When the gas-phase reaction SiH3Cl → SiHCl + H2 is calculated with RPBE//PBE0-D3(BJ) (remark: not checked against measurements), the reaction enthalpy at 298 K is 173.8 kJ/mol.
We ran RPBE//PBE0-D3(BJ) on the gas-phase reaction Cu(dmap)2 → CuH(dmap) + CH3N(CH3)CH2C(CH3)O (dmap: 1-dimethylamino-2-propoxide) (remark: not checked against measurements) and found that its reaction enthalpy at 298 K is 109.0 kJ/mol.
When the gas-phase reaction BH2(nPr) → BH3 + propene is calculated with PBE0-D3(BJ) (remark: not checked against measurements), the reaction enthalpy at 298 K is 144.2 kJ/mol and the reaction entropy at 298 K and 1 bar is 138 J/(mol K).
We ran r2SCAN-D4//PBE0-D3(BJ) on the gas-phase reaction CH3N(CH3)CCH → CH3NCCH + CH3 and found that its reaction enthalpy at 298 K is 231.6 kJ/mol.
When the gas-phase reaction GeCl3(NHEt) → GeCl3(NH2) + C2H4 is calculated with PBE0-D3(BJ) (remark: not checked against measurements), the reaction enthalpy at 298 K is 85.0 kJ/mol and the reaction entropy at 298 K and 1 bar is 160 J/(mol K).
When the gas-phase reaction HfCpCl3 + B(OH)(OSiH3)2 → Hf(OB(OSiH3)2)Cl3 + CpH (second reactant: a molecular model of boron's hydroxyl; surface modeled: silica) is calculated with CCSD(T)//ωB97X-D3(BJ) (remark: not checked against measurements), the reaction enthalpy at 298 K is 29.3 kJ/mol.
We ran ωB97M(2)//PBE0-D3(BJ) on the gas-phase reaction In(OEt)3 + H2S → In(OEt)2(SH) + EtOH (remark: not checked against measurements) and found that its reaction enthalpy at 298 K is -58.6 kJ/mol.
When the gas-phase conversion of ScBr3 to Sc(SiH3)Br2 via silylation by SiH4 with release of HBr is calculated with r2SCAN-D4//ωB97X-D3(BJ) (remark: not checked against measurements), the reaction enthalpy at 298 K is 226.9 kJ/mol.
When the gas-phase reaction Al(CH3)Cl2 → AlCl + CH3Cl is calculated with ωB97M(2)//PBE0-D3(BJ) (remark: not checked against measurements), the reaction enthalpy at 298 K is 285.8 kJ/mol.
When the gas-phase reaction Mo(OMe)6 + NH3 → Mo(NH2)(OMe)5 + MeOH is calculated with PBE0-D3(BJ) (remark: not checked against measurements), the reaction enthalpy at 298 K is 43.5 kJ/mol and the reaction entropy at 298 K and 1 bar is 18 J/(mol K).
When the gas-phase metathesis [NiCl2(tmeda)] + BH3 → [NiHCl(tmeda)] + BH2Cl (tmeda: tetramethylethylenediamine) is calculated with PW6B95-D3(BJ)//ωB97X-D3(BJ) (remark: not checked against measurements; a ground state's spin is unsure), the reaction enthalpy at 298 K is 69.7 kJ/mol.
When the formation of WH(BH2O)Cl4 from WOCl4 and BH3 via gas-phase addition is calculated with r2SCAN-D4//ωB97X-D3(BJ) (remark: not checked against measurements; a species has a lower, rearranged form), the reaction enthalpy at 298 K is -31.0 kJ/mol.
When the gas-phase reaction SnI4 + H2O → SnI3(OH) + HI is calculated with CCSD(T)//PBE0-D3(BJ) (remark: not checked against measurements), the reaction enthalpy at 298 K is 84.5 kJ/mol.
We ran r2SCAN-D4//ωB97X-D3(BJ) on the gas-phase ligand-exchange reaction NiCl2 + BH3 → NiHCl + BH2Cl (remark: not checked against measurements) and found that its reaction enthalpy at 298 K is 55.8 kJ/mol.
We ran ωB97M(2)//PBE0-D3(BJ) on the gas-phase reaction TiCl4 + H2 → TiHCl3 + HCl (remark: not checked against measurements) and found that its reaction enthalpy at 298 K is 167.8 kJ/mol.
When the gas-phase reaction HN(CH3)2 → CH3NCH2 + H2 is calculated with RPBE//PBE0-D3(BJ) (remark: not checked against measurements), the reaction enthalpy at 298 K is 78.4 kJ/mol.
We ran CCSD(T)//ωB97X-D3(BJ) on the exchange reaction Si(CH3)3(N(CH3)2) (g) + AlCl3 (g) → SiCl(CH3)2(N(CH3)2) (g) + Al(CH3)Cl2 (g) (remark: not checked against measurements) and found that its reaction enthalpy at 298 K is 20.1 kJ/mol.
When the gas-phase reaction Si(OMe)3(O2CH) → SiH(OMe)3 + CO2 is calculated with CCSD(T)//PBE0-D3(BJ) (remark: not checked against measurements), the reaction enthalpy at 298 K is 85.7 kJ/mol.
When the gas-phase reaction MoO2Br2 → MoO2Br + Br is calculated with optB88-vdW//PBE0-D3(BJ) (remark: not checked against measurements), the reaction enthalpy at 298 K is 366.0 kJ/mol.
When the gas-phase reaction Sn(vinyl)4 → SnH(vinyl)3 + C2H2 is calculated with CCSD(T)//PBE0-D3(BJ) (remark: not checked against measurements), the reaction enthalpy at 298 K is 155.3 kJ/mol.
When the gas-phase conversion of AlH(CH3)2 to Al(SiCl3)(CH3)2 via silylation by Si2Cl6 with release of SiHCl3 is calculated with ωB97M-V//ωB97X-D3(BJ) (remark: not checked against measurements), the reaction enthalpy at 298 K is -16.8 kJ/mol, the Gibbs energy of reaction at 100 °C and 1 bar is -23.2 kJ/mol, the Gibbs energy of reaction at 200 °C and 1 bar is -24.9 kJ/mol, the Gibbs energy of reaction at 300 °C and 1 bar is -26.6 kJ/mol and the Gibbs energy of reaction at 400 °C and 1 bar is -28.3 kJ/mol.
When the gas-phase oxidative addition Ir(EtCp) + NH3 → IrH(EtCp)(NH2) is calculated with ωB97M-V//ωB97X-D3(BJ) (remark: this method missed its lab check on transition metals' reaction enthalpies; strong spin-orbit coupling is left out), the reaction enthalpy at 298 K is -293.6 kJ/mol, the Gibbs energy of reaction at 100 °C and 1 bar is -227.7 kJ/mol, the Gibbs energy of reaction at 200 °C and 1 bar is -209.8 kJ/mol, the Gibbs energy of reaction at 300 °C and 1 bar is -192.0 kJ/mol and the Gibbs energy of reaction at 400 °C and 1 bar is -174.4 kJ/mol.
We ran ωB97M-V//PBE0-D3(BJ) on the gas-phase reaction Zr(NEt2)4 → ZrH(NEt2)3 + EtN=CHMe (remark: not checked against measurements) and found that its reaction enthalpy at 298 K is 160.9 kJ/mol, its Gibbs energy of reaction at 298 K and 1 bar is 104 kJ/mol, its Gibbs energy of reaction at 500 K and 1 bar is 61 kJ/mol and its Gibbs energy of reaction at 700 K and 1 bar is 19 kJ/mol.
When the gas-phase reaction Co(EtCp)2 → Co(EtCp)(CH3) + cyclo[C(CH2)CHCHCHCH] is calculated with RPBE//PBE0-D3(BJ) (remark: not checked against measurements; a ground state's spin is unsure), the reaction enthalpy at 298 K is 244.4 kJ/mol.
We ran CCSD(T)//PBE0-D3(BJ) on the gas-phase reaction MgF2 + H2O → MgF(OH) + HF (remark: not checked against measurements) and found that its reaction enthalpy at 298 K is 55.2 kJ/mol.
We ran ωB97M-V//ωB97X-D3(BJ) on the gas-phase insertion reaction of SiH2 with MoO2F2 giving MoO2(SiH2F)F (remark: this method missed its lab check on transition metals' reaction enthalpies; a species has a lower, rearranged form) and found that its reaction enthalpy at 298 K is -228.7 kJ/mol, its Gibbs energy of reaction at 100 °C and 1 bar is -177.3 kJ/mol, its Gibbs energy of reaction at 200 °C and 1 bar is -162.8 kJ/mol, its Gibbs energy of reaction at 300 °C and 1 bar is -148.3 kJ/mol and its Gibbs energy of reaction at 400 °C and 1 bar is -133.8 kJ/mol.
When the gas-phase reaction Rh(EtCp)(chd) → Rh(EtCp) + chd (chd: 1,3-cyclohexadiene) is calculated with rev-vdW-DF2//PBE0-D3(BJ) (remark: not checked against measurements), the reaction enthalpy at 298 K is 355.9 kJ/mol.
We ran r2SCAN-D4//PBE0-D3(BJ) on the gas-phase reaction As(OEt)3 + H2O → As(OH)(OEt)2 + EtOH (remark: not checked against measurements) and found that its reaction enthalpy at 298 K is 1.6 kJ/mol.
We ran ωB97M-V//ωB97X-D3(BJ) on the gas-phase conversion of WF6 to W(SiH3)F5 via silylation by Si2H6 with release of SiH3F (remark: not checked against measurements) and found that its reaction enthalpy at 298 K is 29.2 kJ/mol, its Gibbs energy of reaction at 100 °C and 1 bar is 17.9 kJ/mol, its Gibbs energy of reaction at 200 °C and 1 bar is 15.5 kJ/mol, its Gibbs energy of reaction at 300 °C and 1 bar is 13.4 kJ/mol and its Gibbs energy of reaction at 400 °C and 1 bar is 11.3 kJ/mol.
When the gas-phase silylation Ir(MeCp)(chd) + SiH4 → Ir(SiH3)(chd) + MeCpH (MeCpH: 1-methylcyclopentadiene, chd: 1,3-cyclohexadiene) is calculated with PW6B95-D3(BJ)//ωB97X-D3(BJ) (remark: not checked against measurements), the reaction enthalpy at 298 K is 206.0 kJ/mol.
We ran CCSD(T)//PBE0-D3(BJ) on the gas-phase reaction InCl2(OEt) → InHCl2 + MeCHO (remark: not checked against measurements) and found that its reaction enthalpy at 298 K is 76.1 kJ/mol.
We ran ωB97M(2)//PBE0-D3(BJ) on the gas-phase reaction InMe2(NEt2) → InMe2(NHEt) + C2H4 (remark: not checked against measurements) and found that its reaction enthalpy at 298 K is 76.6 kJ/mol.